[BEEF-vdW on rev-vdW-DF2 geometries] adsorbate-free Ru(0001) surface, ordered monolayer of the thiol C18H38S (R-SH → RS* + ½ H2, R = octadecyl), packing density 5.29 molecules/nm², 1 per supercell (remark: not checked against measurements): ΔE_rxn per molecule (vs uncoated surface + gas, negative if favourable) = -3.09 eV, work function of the bare surface = 5.23 eV
[r²SCAN+rVV10 on rev-vdW-DF2 geometries] adsorbate-free Au(111) surface, ordered monolayer of the thiol C11H24OS (R-SH → RS* + ½ H2, R = 11-hydroxyundecyl), packing density 4.58 molecules/nm², 1 per supercell (remark: not checked against measurements; without the metal adatoms that real thiolates bind; without the herringbone reconstruction): ΔE_rxn per molecule (vs uncoated surface + gas, negative if favourable) = -1.59 eV
[BEEF-vdW on rev-vdW-DF2 geometries] bare Cu(100), ordered monolayer of the phosphonic acid C11H23O3P (R-PO(OH)2 → RPO3H* + ½ H2, R = undec-10-enyl), 4.51 molecules per nm², 2 per cell (remark: not checked against measurements): ΔE_rxn per molecule (vs uncoated surface + gas, negative if favourable) = -1.93 eV, work function of the bare surface = 4.73 eV
[optB88-vdW on rev-vdW-DF2 geometries] hexagonal La₂O₃, clean (0001) surface, ordered monolayer of the phosphonic acid C8H19O3P (R-PO(OH)2 → RPO3H* + H*, R = octyl, H* on a surface anion), packing density 4.99 molecules/nm², 2 per supercell (remark: not checked against measurements; protons moved, so the layer isn't quite the equation's product; includes a rearrangement of the surface): ΔE_rxn per molecule (vs uncoated surface + gas, negative if favourable) = -3.35 eV
[optB88-vdW on rev-vdW-DF2 geometries] tetragonal W₂N of β-Mo₂N type, bare (001) surface, ordered monolayer of the thiol C10H5F17S (R-SH → RS* + ½ H2, R = 1H,1H,2H,2H-perfluorodecyl), packing density 2.18 molecules/nm², 2 per supercell (remark: not checked against measurements; the uncoated surface has a lower, rebuilt form): ΔE_rxn per molecule (vs uncoated surface + gas, negative if favourable) = -3.20 eV
[r²SCAN+rVV10 on rev-vdW-DF2 geometries] rutile GeO₂, clean (110) surface, ordered monolayer of the sulfonic acid C18H38O3S (R-SO3H → RSO3* + H*, R = octadecyl, H* on a surface anion), packing density 4.2 molecules/nm², 3 per supercell (remark: not checked against measurements; sensitive to the slab's thickness; not every molecule is bonded to the surface; protons moved, so the layer isn't quite the equation's product): ΔE_rxn per molecule (vs uncoated surface + gas, negative if favourable) = -3.56 eV
[rev-vdW-DF2] adsorbate-free Co(0001) surface, ordered monolayer of the alkyne C8H6 (R-C≡CH → RCC* + ½ H2, R = phenyl), packing density 3.81 molecules/nm², 2 per supercell (remark: not checked against measurements): ΔE_rxn per molecule (vs uncoated surface + gas, negative if favourable) = -2.43 eV, ΔE_rxn per unit area (vs uncoated surface + gas, negative if exothermic) = -9.2 eV/nm², work function of the bare surface = 5.23 eV
[r²SCAN+rVV10 on rev-vdW-DF2 geometries] rutile TiO₂, clean (110) surface, ordered monolayer of the carboxylic acid C8H8O2 (R-COOH → RCOO* + H*, R = benzyl, H* on a surface anion), packing density 3.49 molecules/nm², 2 per supercell (remark: not checked against measurements; sensitive to the slab's thickness): ΔE_rxn per molecule (vs uncoated surface + gas, negative if favourable) = -2.24 eV
[BEEF-vdW on rev-vdW-DF2 geometries] clean RuAl(110) surface, ordered monolayer of the carboxylic acid C7H5F9O2 (R-COOH → RCOO* + ½ H2, R = 1H,1H,2H,2H-perfluorohexyl), packing density 2.28 molecules/nm², 2 per supercell (remark: not checked against measurements; r2SCAN+rVV10's magnetism here may be an artefact): ΔE_rxn per molecule (vs uncoated surface + gas, negative if favourable) = -1.42 eV, work function of the bare surface = 4.92 eV
[optB88-vdW on rev-vdW-DF2 geometries] bare Ni(111), ordered monolayer of the alcohol C10H5F17O (R-OH → RO* + ½ H2, R = 1H,1H,2H,2H-perfluorodecyl), 2.75 molecules per nm², 1 per cell (remark: not checked against measurements): ΔE_rxn per molecule (vs uncoated surface + gas, negative if favourable) = -1.70 eV
[rev-vdW-DF2] adsorbate-free W(110) surface, ordered monolayer of the thiol C6HF5S (R-SH → RS* + ½ H2, R = pentafluorophenyl), packing density 3.54 molecules/nm², 2 per supercell (remark: not checked against measurements; a packing with broken molecules is lower, so the layer may not last): ΔE_rxn per molecule (vs uncoated surface + gas, negative if favourable) = -2.62 eV, ΔE_rxn per unit area (vs uncoated surface + gas, negative if exothermic) = -9.3 eV/nm²
[rev-vdW-DF2] clean TiN(100) surface, ordered monolayer of the amine C4H11N (R-NH2 → RNH2*, R = butyl), packing density 4.48 molecules/nm², 2 per supercell (remark: not checked against measurements): ΔE_rxn per molecule (vs uncoated surface + gas, negative if favourable) = -1.07 eV, ΔE_rxn per unit area (vs uncoated surface + gas, negative if exothermic) = -4.8 eV/nm², work function of the bare surface = 3.19 eV
[r²SCAN+rVV10 on rev-vdW-DF2 geometries] unmodified HfO₂(001) in the monoclinic phase, ordered monolayer of the phosphonic acid C6H2F5O3P (R-PO(OH)2 → RPO3H* + H*, R = pentafluorophenyl, H* on a surface anion), packing density 2.53 molecules/nm², 2 per supercell (remark: not checked against measurements; the surface may rebuild to a lower form; protons moved, so the layer isn't quite the equation's product; includes a rearrangement of the surface): ΔE_rxn per molecule (vs uncoated surface + gas, negative if favourable) = -4.73 eV
[rev-vdW-DF2] bare Rh(111), ordered monolayer of the phosphonic acid C7H9O3P (R-PO(OH)2 → RPO3H* + ½ H2, R = benzyl), 4.02 molecules per nm², 2 per cell (remark: not checked against measurements): ΔE_rxn per molecule (vs uncoated surface + gas, negative if favourable) = -1.81 eV, ΔE_rxn per unit area (vs uncoated surface + gas, negative if exothermic) = -7.3 eV/nm², work function of the bare surface = 5.45 eV
[rev-vdW-DF2] clean GaN(10-10) surface, ordered monolayer of the thiol C12H23F3S (R-SH → RS* + H*, R = 12,12,12-trifluorododecyl, H* on a surface anion), packing density 3.04 molecules/nm², 1 per supercell (remark: not checked against measurements): ΔE_rxn per molecule (vs uncoated surface + gas, negative if favourable) = -3.69 eV, ΔE_rxn per unit area (vs uncoated surface + gas, negative if exothermic) = -11.2 eV/nm²
[rev-vdW-DF2] clean β-Ga₂O₃(010), ordered monolayer of the sulfonic acid C10H5F17O3S (R-SO3H → RSO3* + H*, R = 1H,1H,2H,2H-perfluorodecyl, H* on a surface anion), packing density 2.91 molecules/nm², 2 per supercell (remark: not checked against measurements; the uncoated surface has a lower, rebuilt form): ΔE_rxn per molecule (vs uncoated surface + gas, negative if favourable) = -3.47 eV, ΔE_rxn per unit area (vs uncoated surface + gas, negative if exothermic) = -10.1 eV/nm²
[rev-vdW-DF2] adsorbate-free Pt(111) surface, ordered monolayer of the amine C18H39N (R-NH2 → RNH2*, R = octadecyl), packing density 4.28 molecules/nm², 2 per supercell (remark: not checked against measurements): ΔE_rxn per molecule (vs uncoated surface + gas, negative if favourable) = -2.48 eV, ΔE_rxn per unit area (vs uncoated surface + gas, negative if exothermic) = -10.6 eV/nm², work function of the bare surface = 5.98 eV
[rev-vdW-DF2] clean ZrN(100) surface, ordered monolayer of the phosphonic acid C4H11O3P (R-PO(OH)2 → RPO3H* + ½ H2, R = butyl), packing density 3.82 molecules/nm², 2 per supercell (remark: not checked against measurements): ΔE_rxn per molecule (vs uncoated surface + gas, negative if favourable) = -4.11 eV, ΔE_rxn per unit area (vs uncoated surface + gas, negative if exothermic) = -15.7 eV/nm², work function of the bare surface = 2.73 eV
[BEEF-vdW on rev-vdW-DF2 geometries] adsorbate-free Al(111) surface, ordered monolayer of the carboxylic acid C19H38O2 (R-COOH → RCOO* + ½ H2, R = octadecyl), packing density 3.63 molecules/nm², 1 per supercell (remark: not checked against measurements; a thicker slab binds a little more weakly): ΔE_rxn per molecule (vs uncoated surface + gas, negative if favourable) = -2.90 eV
[r²SCAN+rVV10 on rev-vdW-DF2 geometries] bare Ta(110), ordered monolayer of the phosphonic acid C4H11O3P (R-PO(OH)2 → RPO3* + H2, R = butyl), 4.35 molecules per nm², 1 per cell (remark: not checked against measurements): ΔE_rxn per molecule (vs uncoated surface + gas, negative if favourable) = -4.40 eV, work function of the bare surface = 5.01 eV
[BEEF-vdW on rev-vdW-DF2 geometries] clean TiC(100) surface, ordered monolayer of the phosphonic acid C8H19O3P (R-PO(OH)2 → RPO3H* + ½ H2, R = octyl), packing density 3.57 molecules/nm², 1 per supercell (remark: not checked against measurements): ΔE_rxn per molecule (vs uncoated surface + gas, negative if favourable) = -1.86 eV, work function of the bare surface = 4.66 eV
[optB88-vdW on rev-vdW-DF2 geometries] bare tetragonal SrTiO3(001), SrO-ended, ordered monolayer of the amine C4H11N (R-NH2 → RNH2*, R = butyl), packing density 3.3 molecules/nm², 1 per supercell (remark: not checked against measurements): ΔE_rxn per molecule (vs uncoated surface + gas, negative if favourable) = -1.23 eV
[optB88-vdW on rev-vdW-DF2 geometries] bare rutile SnO2(110), ordered monolayer of the alcohol C12H26O (R-OH → RO* + H*, R = dodecyl, H* on a surface anion), 3.11 molecules per nm², 2 per cell (remark: not checked against measurements; sensitive to the slab's thickness): ΔE_rxn per molecule (vs uncoated surface + gas, negative if favourable) = -3.09 eV
[optB88-vdW on rev-vdW-DF2 geometries] uncoated wurtzite-phase ZnO (10-10), ordered monolayer of the carboxylic acid C8H8O2 (R-COOH → RCOO* + H*, R = benzyl, H* on a surface anion), packing density 2.98 molecules/nm², 1 per supercell (remark: not checked against measurements): ΔE_rxn per molecule (vs uncoated surface + gas, negative if favourable) = -2.96 eV
[BEEF-vdW on rev-vdW-DF2 geometries] clean AlN(10-10) surface, ordered monolayer of the thiol C6H6S (R-SH → RS* + H*, R = phenyl, H* on a surface anion), packing density 2.59 molecules/nm², 2 per supercell (remark: not checked against measurements): ΔE_rxn per molecule (vs uncoated surface + gas, negative if favourable) = -3.00 eV
[optB88-vdW on rev-vdW-DF2 geometries] clean MgO(100) surface, ordered monolayer of the thiol C18H38S (R-SH → RS* + H*, R = octadecyl, H* on a surface anion), packing density 3.79 molecules/nm², 1 per supercell (remark: not checked against measurements; protons moved, so the layer isn't quite the equation's product): ΔE_rxn per molecule (vs uncoated surface + gas, negative if favourable) = -2.63 eV
[optB88-vdW on rev-vdW-DF2 geometries] bare CoSi2(111), ending in a Si-Co-Si trilayer, ordered monolayer of the amine C6H7N (R-NH2 → RNH2*, R = phenyl), packing density 4.1 molecules/nm², 2 per supercell (remark: not checked against measurements; not every molecule is bonded to the surface): ΔE_rxn per molecule (vs uncoated surface + gas, negative if favourable) = -1.00 eV
[optB88-vdW on rev-vdW-DF2 geometries] bare Mo(110), ordered monolayer of the thiol C11H25NS (R-SH → RS* + ½ H2, R = 11-aminoundecyl), 4.77 molecules per nm², 1 per cell (remark: not checked against measurements): ΔE_rxn per molecule (vs uncoated surface + gas, negative if favourable) = -3.74 eV
[optB88-vdW on rev-vdW-DF2 geometries] bare θ-TaN(0001), ending in Ta, ordered monolayer of the carboxylic acid C9H18O2 (R-COOH → RCOO* + ½ H2, R = octyl), 3.84 molecules per nm², 2 per cell (remark: not checked against measurements; the uncoated surface has a lower, rebuilt form; a carboxylate has bent over, and binds through its carbon too): ΔE_rxn per molecule (vs uncoated surface + gas, negative if favourable) = -4.10 eV
[optB88-vdW on rev-vdW-DF2 geometries] bare Nb(110), ordered monolayer of the phosphonic acid C12H27O3P (R-PO(OH)2 → RPO3H* + ½ H2, R = dodecyl), 3.72 molecules per nm², 2 per cell (remark: not checked against measurements): ΔE_rxn per molecule (vs uncoated surface + gas, negative if favourable) = -4.58 eV
[rev-vdW-DF2] 4H-SiC(0001):OH, with a 1:1 ratio of OH to top-layer Si atoms, ordered monolayer of the silanetriol C12H25F3O3Si (O-H* + R-Si(OH)3 → O-Si(OH)2R* + H2O, R = 12,12,12-trifluorododecyl), packing density 3.49 molecules/nm², 2 per supercell (remark: not checked against measurements; on the hexagonally stacked one of this polytype's two terraces; the silanes aren't cross-linked): ΔE_rxn per molecule (vs uncoated surface + gas, negative if favourable) = -1.41 eV, ΔE_rxn per unit area (vs uncoated surface + gas, negative if exothermic) = -4.9 eV/nm²
[rev-vdW-DF2] hydroxylated α-Al2O3(0001), with 15.3 bridging OH per nm², ordered monolayer of the silanetriol C11H24O3Si (O-H* + R-Si(OH)3 → O-Si(OH)2R* + H2O, R = undec-10-enyl), 5.11 molecules per nm², 1 per cell (remark: not checked against measurements; the silanes aren't cross-linked): ΔE_rxn per molecule (vs uncoated surface + gas, negative if favourable) = -0.78 eV, ΔE_rxn per unit area (vs uncoated surface + gas, negative if exothermic) = -4.0 eV/nm²